Computed values

When NbCr5RuPd [Pmm2] is calculated with RPA@r2SCAN (remark: doubtful: it includes the strain energy of another functional's geometry), the mixing energy relative to Cr6RuPd and Nb6RuPd in the Pm-3 structure is 19.66 meV per atom.